Within r2SCAN, BaSrPuN3 in C2/c is found to have a formation energy per atom of -1.0 eV/atom.